{"compound": "amorphous SiBCN with 8% H (modelled as Si28B24N54C8H10)", "system": "reaction Si-C + H2 → Si-H + H-C of one molecule with one Si-C bond, at one 1.77 Å bond picked for a low transition state and for a low product, with the attacked Si bonded to 2 N and 1 C, and the leaving C to 1 B and 2 Si at angles of 110° and 117° to the bond", "method": "r2SCAN+rVV10", "remark": "the glass is a bond-switching model; this glass's gap and easiest reactions may be those of defects", "ZPE correction to the energy of the reactant complex (relative to the isolated molecule and pristine glass) [eV]": 0.06}
{"compound": "the gas-phase reaction BiCl2I → BiCl2 + I", "method": "PBE0-D3(BJ)", "remark": "not checked against measurements", "bond dissociation enthalpy, ΔH_298 [kJ mol⁻¹]": 196.9, "ΔrS(298 K, 1 bar) [J/(mol K)]": 125}